[r2SCAN meta-GGA] TaNbC2 in P-6m2, neutral Ta-on-Nb antisite, 32-atom cell, from the pure elements (remark: doubtful: it includes the strain energy of another functional's geometry): formation energy E_f = -0.21 eV
[SevenNet-0+D3(BJ) (machine-learned potential)] Rb2Hf2O5 in #123, neutral point defect V_Rb (8-fold site), vs. pure elements, 36 atoms/cell: formation energy E_f = 3.96 eV
[PET-OMat-S (machine-learned potential)] ScFeGe in #157, neutral point defect V_Ge (next to 3 Fe and 6 Sc), vs. pure elements, 27 atoms/cell: formation energy E_f = 3.12 eV
[DFT (PBE)] AgAl in #59, neutral point defect V_Al, 32-atom supercell at -1.2% equibiaxial strain parallel to (010), Ag-rich growth conditions (remark: doubtful): formation energy E_f = 0.39 eV
[DFT (PBEsol)] Mg5ZnO6 in #8, neutral point defect V_O (site 5 of 6), vs. pure elements, 36 atoms/cell: formation energy E_f = 6.31 eV
[SevenNet-l3i5 (machine-learned potential)] Zr2Ga in #140, neutral point defect Zr_Ga, zirconium-rich, 24 atoms/cell: formation energy E_f = 1.01 eV
[DFT (PBEsol)] Mg2HgZnO4 in #123, neutral point defect V_Mg, vs. pure elements, 32 atoms/cell: formation energy E_f = 3.83 eV
[optB88-vdW] SnPtS2Se2 in #156, neutral point defect Sn_S (next to 3 Sn), vs. pure elements, 24 atoms/cell: formation energy E_f = 1.66 eV
[MACE-MPA-0 (machine-learned potential)] Cd5ZnO6 in #164, neutral point defect Zn_Cd (site 2 of 3), vs. pure elements, 36 atoms/cell: formation energy E_f = -0.30 eV
[PET-OMat-S (machine-learned potential)] PbAl2SnO6 in #146, neutral point defect V_Sn, vs. pure elements, 40 atoms/cell: formation energy E_f = 4.86 eV
[MACE-MPA-0+D3(BJ) (machine-learned potential)] InGa3Te2Se2 in #156, neutral point defect V_Se (site 2 of 2), vs. pure elements, 32 atoms/cell (remark: doubtful: the cell, or its vacuum, may be too small for this result): formation energy E_f = 3.01 eV
[vdW-DF-cx] Ba3SrTa2O9 in #164, neutral point defect V_O (6-fold site), vs. pure elements, 30 atoms/cell (remark: doubtful: it includes the strain energy of another functional's geometry): formation energy E_f = 6.46 eV
[DFT (PBEsol)] SnGeSi2O8 in C2, neutral O vacancy (site 2 of 4), 24-atom cell, from the pure elements: formation energy E_f = 3.96 eV
[MACE-MPA-0+D3(BJ) (machine-learned potential)] Hf3TiS4Se4 in P3m1, neutral Se vacancy (site 1 of 4), 48-atom cell, from the pure elements: formation energy E_f = 3.16 eV
[TPSS] β-Ge3N4 in P63/m, neutral N interstitial, 28-atom cell, Ge-rich (remark: doubtful: it includes the strain energy of another functional's geometry): formation energy E_f = 4.42 eV
[DFT-LDA] ordered Ge0.4Si0.6 in #8, neutral point defect V_Si (site 3 of 6), silicon-rich, 30 atoms/cell (remark: doubtful: it includes the strain energy of another functional's geometry): formation energy E_f = 3.50 eV